DFT results

| formula | case | theory | remark | result |
|---|---|---|---|---|
| InGaZnO4 with an amorphous structure | reaction Zn-O + NH3 → Zn-NH2 + H-O of one molecule with one Zn-O bond, at one 1.95 Å bond picked for a low transition state and for a low product, with the attacked Zn bonded to 4 O, and the leaving O to 2 Zn, 1 Ga and 1 In at angles of 90°, 104° and 157° to the bond | r2SCAN+rVV10 | a learned potential made the glass; other bonds change too | ZPE correction to the energy of the reactant complex (relative to the isolated molecule and pristine glass) 0.14 eV |
| Hf2Si2O5N2 with an amorphous structure | reaction Si-O + HBr → Si-Br + H-O of one molecule with one Si-O bond, single site chosen for a low-energy transition state: bond length 1.61 Å, Si under attack with 3 O and 1 N neighbors, departing O with 2 Si neighbors and a bond angle of 176° | r2SCAN+rVV10 | a learned potential made the glass; other bonds change too | ZPE correction to the energy of the reactant complex (relative to the isolated molecule and pristine glass) 0.06 eV |
| Si28B24N54C8H10 model of amorphous SiBCN with 8 at.% hydrogen | reaction B-C + HBr → B-Br + H-C of one molecule with one B-C bond, at one 1.61 Å bond picked for a low transition state and for a low product, with the attacked B bonded to 2 N and 1 C, and the leaving C to 4 B at angles of 109°, 111° and 118° to the bond | r2SCAN+rVV10 | the glass is a bond-switching model; this glass's gap and easiest reactions may be those of defects | ZPE correction to the energy of the reactant complex (relative to the isolated molecule and pristine glass) 0.04 eV; ΔZPE‡ relative to the separated gas molecule and glass host -0.04 eV; zero-point vibrational energy correction to the reaction energy (isolated molecule and bare glass as reactants) 0.18 eV |
| GeS2 with an amorphous structure | reaction Ge-S + H2 → Ge-H + H-S of one molecule with one Ge-S bond, attack on Ge bonded to 4 S, cleaving one typical 2.26 Å bond to S that bridges 2 Ge at 82° | r2SCAN+rVV10 | a learned potential made the glass | ZPE correction to the energy of the reactant complex (relative to the isolated molecule and pristine glass) 0.08 eV; ΔZPE‡ relative to the separated gas molecule and glass host 0.08 eV; zero-point vibrational energy correction to the reaction energy (isolated molecule and bare glass as reactants) 0.16 eV |
| amorphous HfAl2O5 | reaction Al-O + H2 → Al-H + H-O of one molecule with one Al-O bond, at one 1.73 Å bond picked for a low product, with the attacked Al bonded to 4 O, and the leaving O to 3 Al at angles of 116° and 125° to the bond | r2SCAN+rVV10 | a learned potential made the glass | ZPE correction to the energy of the reactant complex (relative to the isolated molecule and pristine glass) 0.15 eV |
| amorphous carbon hydrogenated to 36 at.% H (model composition C96H54) | reaction C=C + HBr → C(Br)-CH of one molecule with one C=C bond, at one 1.34 Å bond picked as typical, with the attacked C bonded to 1 H and 2 C, and the double bond's other C to 3 C at angles of 113° and 127° to the bond | r2SCAN+rVV10 | the glass is a bond-switching model | ZPE correction to the energy of the reactant complex (relative to the isolated molecule and pristine glass) 0.06 eV; zero-point vibrational energy correction to the reaction energy (isolated molecule and bare glass as reactants) 0.21 eV |
| hydrogenated amorphous silicon carbonitride (SiCN:H) with 21% H (modelled as Si46N32C26H28) | reaction Si-H + HBr → Si-Br + H2 of one molecule with one Si-H bond, at one 1.49 Å bond picked for a low transition state, with the attacked Si bonded to 1 H and 3 C, and the leaving H to 1 Si | r2SCAN+rVV10 | the glass is a bond-switching model; this glass's gap and easiest reactions may be those of defects | ZPE correction to the energy of the reactant complex (relative to the isolated molecule and pristine glass) 0.04 eV; ΔZPE‡ relative to the separated gas molecule and glass host 0.01 eV; ZPE correction to the reaction energy (relative to the free gas and the empty glass, by-product removed to the gas phase) -0.10 eV |
| BPSG (Si28B6P4O75 model, Si:B:P = 14:3:2) | reaction Si-O + CH3OH → Si-OCH3 + H-O of one molecule with one Si-O bond, attack on Si bonded to 4 O, cleaving one typical 1.62 Å bond to O that bridges 2 Si at 143° | r2SCAN+rVV10 | the glass is a bond-switching model | ZPE correction to the energy of the reactant complex (relative to the isolated molecule and pristine glass) 0.10 eV; ΔZPE‡ relative to the separated gas molecule and glass host -0.01 eV; zero-point vibrational energy correction to the reaction energy (isolated molecule and bare glass as reactants) 0.08 eV |